{"formula": "tetragonal SrCoN", "sg": "#123", "case": "temperature: 300", "xc": "Boltzmann equation in the hybrid HSE06", "average phonon linewidth as a percentage of frequency at 300 K from a BTE calculation at the HSE06 level [%]": 1.46, "κC/(κP + κC) at 300 K (phonon BTE, HSE06) [%]": 0.50}
{"formula": "CuPt-ordered In2AsP", "sg": "#160", "xc": "r²SCAN+rVV10", "crystal density [g/cm^3]": 5.20, "energy relative to competing phases [meV per atom]": 6, "E_coh per atom [eV/atom]": 3.33}